Simulation summary

Ta2NbC3(001) surface [Cmcm], 4.4 Å film by LDA (remark: doubtful: it includes the strain energy of another functional's geometry) → surface energy per unit area 2.28 J/m2
Zr2TaRh(110) surface [P4/mmm], 9.3 Å film by GGA-PBEsol → electronic DOS in a window of about ±0.2 eV centered on the Fermi energy 1.005 states/eV per atom
A15 Ti3Ir [Pm-3n], Re atom occupying an Ir lattice site (Re_Ir), 1 in 8 by OFR2 → electronic DOS in a window of about ±0.4 eV centered on the Fermi energy 1.362 states/eV per atom
CaNi2O5 [Pmmn] by HSE → largest on-site spin moment 0.851 μB
Zn3SiGe2P6 [C2] by optB86b-vdW → directionally averaged hole effective mass (harmonic mean) 0.196 m0
Cd2P2O7 [P-1], neutral vacant O site (Va_O) (site 1 of 7), 44-atom cell, from the pure elements by SevenNet-l3i5 (machine-learned potential) → formation enthalpy 3.98 eV
Sc5Fe(100) surface [C2/m], 15.3 Å film by r²SCAN+rVV10 → work function φ 3.18 eV
TiNbCAs [P-3m1], B atom occupying a C lattice site (B_C) (next to 6 Nb), 1 in 8 by r²SCAN+SOC → electronic DOS in a window of about ±0.4 eV centered on the Fermi energy 0.294 states/eV per atom
KTe(11-20) surface [P6_3/mmc], 13.9 Å film by r²SCAN+rVV10 → computed energy band gap 1.01 eV
BaRuIrGe2(100) surface [I-4m2], 4.3 Å film by HSE → computed energy band gap 0.00 eV
Ba4TaRu3O12 [R-3m], neutral vacant Ba site (Va_Ba) (site 1 of 2), 40-atom cell by HSEsol → total magnetization of the cell 8 μB, largest on-site spin moment 1.474 μB
Pt5Ni4 [I4/mmm], (110) surface, 11.3 Å film by r²SCAN → magnetic moment 0.65 Bohr magnetons per atom